formula, symmetry, theory, result
AlLaLi₂O₄, "I-42m, no. 121", DFT-PBEsol, bulk modulus 122 GPa
Ac₂MgO₄, "I4/mmm, no. 139", DFT-HSE06, volume 15 Å³ per atom